Ca$_3$Ta$_2$O$_8$ [I4$_1$/a]; r²SCAN; self-trapped electron level depth 1.92 eV; electron self-trapping energy 0.74 eV; depth of the small electron polaron state localised on tantalum 1.92 eV